Computed values

r²SCAN predicts that tetragonal W₂RhZn (space group P4/nmm, #129) has a density of 15.07 g/cm³, an energy above competing phases of 54 meV/atom and a states at Fermi level of 0.42 per eV per atom. r²SCAN+rVV10 predicts that Cu3Sb2 (space group P4/nmm) has a density of 8.03 g/cm³, an energy above competing phases of 88 meV/atom, a cohesive energy of 3.51 eV/atom and a states at Fermi level of 0.39 per eV per atom. r²SCAN gives orthorhombic MnFe₂Pd (space group Immm, #71) a density of 8.38 g/cm³, an energy above competing phases of 203 meV/atom, a cohesive energy of 4.23 eV/atom and a states at Fermi level of 0.40 per eV per atom. r²SCAN+rVV10 predicts that orthorhombic PtCu₂P₂ (space group Cmcm, #63) (without spin polarization) has a density of 6.38 g/cm³, a cohesive energy of 4.11 eV/atom and a states at Fermi level of 0.37 per eV per atom. r²SCAN+rVV10 gives monoclinic CoAgAs (space group P2₁/m, #11) a density of 9.16 g/cm³, an energy above competing phases of 61 meV/atom, a cohesive energy of 3.83 eV/atom and a states at Fermi level of 0.35 per eV per atom. r²SCAN predicts that monoclinic CuMgGe₃N₅ (space group P2₁, #4) has a density of 5.47 g/cm³, an energy above competing phases of 75 meV/atom and a cohesive energy of 4.41 eV/atom. r²SCAN predicts that trigonal Mg₅B₄ (space group P3̄m1, #164) has a density of 2.22 g/cm³ and an energy above competing phases of 15 meV/atom. r²SCAN predicts that orthorhombic CoNi₈Si₂ (space group Immm, #71) has a density of 8.13 g/cm³, an energy above competing phases of 69 meV/atom, a cohesive energy of 4.92 eV/atom and a states at Fermi level of 0.73 per eV per atom. r²SCAN+rVV10 gives orthorhombic MgSiO₂(TeO₃) (space group Pbcn, #60) a density of 3.70 g/cm³, an energy above competing phases of 64 meV/atom and a cohesive energy of 5.24 eV/atom. r²SCAN+U gives monoclinic ZnNi₂ZrO₅ (space group Pc, #7) a density of 6.21 g/cm³ and an energy above competing phases of 60 meV/atom. r²SCAN+rVV10 predicts that triclinic Cu₄SnTe₄ (space group P1, #1) has a density of 6.47 g/cm³, an energy above competing phases of 41 meV/atom, a cohesive energy of 3.43 eV/atom and a states at Fermi level of 0.08 per eV per atom. r²SCAN+rVV10 predicts that tetragonal La₂Te₃ (space group I4̄2d, #122) has a density of 6.50 g/cm³ and a cohesive energy of 5.07 eV/atom. As measured, La2Te3 (I-43d) has a cohesive energy of 4.76 eV per atom (heats of formation). As measured, La2Te3 (Th3P4-defect structure, I-43d) has a density of 6.6 g/cm³. r²SCAN+rVV10 gives orthorhombic ZrAs₂O₅ (space group Pbcn, #60) a density of 4.68 g/cm³, an energy above competing phases of 72 meV/atom and a cohesive energy of 5.46 eV/atom. r²SCAN predicts that Sc2Ga3N5 (space group P3m1) (no spin) has a density of 5.36 g/cm³, a cohesive energy of 5.25 eV/atom and a states at Fermi level of 0.117 per eV per atom. r²SCAN+U predicts that orthorhombic Gd₂Ni₂O₅ (space group Cmcm, #63) has a density of 6.61 g/cm³ and an energy above competing phases of 320 meV/atom. r²SCAN predicts that Ni6CuGa (space group P4/mmm) has a density of 9.25 g/cm³, an energy above competing phases of 39 meV/atom, a cohesive energy of 4.43 eV/atom and a states at Fermi level of 0.75 per eV per atom. r²SCAN+rVV10 predicts that monoclinic Pb₃O₂ (space group P2₁/m, #11) has a density of 9.64 g/cm³, an energy above competing phases of 21 meV/atom, a cohesive energy of 4.00 eV/atom and a states at Fermi level of 0.10 per eV per atom. r²SCAN+rVV10 gives MoMn3AlAs4 (space group P21/m) a density of 6.60 g/cm³, an energy above competing phases of 100 meV/atom, a cohesive energy of 3.95 eV/atom and a states at Fermi level of 0.39 per eV per atom. r²SCAN+rVV10 predicts that PtSn3O5 (space group P-3m1) has a density of 8.36 g/cm³, an energy above competing phases of 298 meV/atom, a cohesive energy of 4.83 eV/atom and a states at Fermi level of 0.07 per eV per atom. r²SCAN+U gives trigonal NaGaCr₂O₄ (space group P3m1, #156) a density of 4.88 g/cm³, an energy above competing phases of 48 meV/atom and a states at Fermi level of 0.05 per eV per atom. r²SCAN predicts that Sc2Ge5 (space group Cmcm) has a density of 5.36 g/cm³, an energy above competing phases of 111 meV/atom, a cohesive energy of 4.32 eV/atom and a states at Fermi level of 0.45 per eV per atom. r²SCAN gives monoclinic Mo₉Ge (space group C2/m, #12) a density of 10.05 g/cm³, an energy above competing phases of 83 meV/atom, a cohesive energy of 5.43 eV/atom and a states at Fermi level of 0.63 per eV per atom. r²SCAN+rVV10 gives CoRh2Te6 (space group C2/m) a density of 8.12 g/cm³, a cohesive energy of 3.88 eV/atom and a states at Fermi level of 0.221 per eV per atom. r²SCAN+rVV10 predicts that triclinic YReNSeF₂ (space group P1̄, #2) has a density of 6.61 g/cm³, an energy above competing phases of 100 meV/atom and a cohesive energy of 5.91 eV/atom. r²SCAN+rVV10 gives Cr2WSe5 (space group P-3) a density of 6.88 g/cm³, an energy above competing phases of 75 meV/atom, a cohesive energy of 4.35 eV/atom and a states at Fermi level of 0.03 per eV per atom. r²SCAN predicts that tetragonal La₈Fe₄Ti₄As₃N₁₂S (space group P4mm, #99) has a density of 6.36 g/cm³, an energy above competing phases of 20 meV/atom, a cohesive energy of 5.82 eV/atom and a states at Fermi level of 0.16 per eV per atom. r²SCAN predicts that Si3BN5 (space group P3) has a density of 3.01 g/cm³, an energy above competing phases of 64 meV/atom and a cohesive energy of 6.14 eV/atom. r²SCAN gives tetragonal Fe₂AlSn (space group P4/mmm, #123) a density of 7.19 g/cm³, an energy above competing phases of 297 meV/atom, a cohesive energy of 3.92 eV/atom and a states at Fermi level of 0.55 per eV per atom. r²SCAN predicts that tetragonal Na₂CoSn₅ (space group I4̄2d, #122) has a density of 5.40 g/cm³, an energy above competing phases of 140 meV/atom and a cohesive energy of 2.91 eV/atom. r²SCAN predicts that orthorhombic Ba₂LaAg₂ (space group Cmcm, #63) has a density of 5.67 g/cm³, an energy above competing phases of 40 meV/atom, a cohesive energy of 2.92 eV/atom and a states at Fermi level of 0.85 per eV per atom. r²SCAN gives MoCu6 (space group P3) a density of 9.33 g/cm³, an energy above competing phases of 47 meV/atom, a cohesive energy of 4.10 eV/atom and a states at Fermi level of 0.35 per eV per atom. r²SCAN predicts that monoclinic ScIrSbTe₅ (space group P2₁/m, #11) has a density of 7.02 g/cm³, an energy above competing phases of 51 meV/atom, a cohesive energy of 3.72 eV/atom and a states at Fermi level of 0.23 per eV per atom.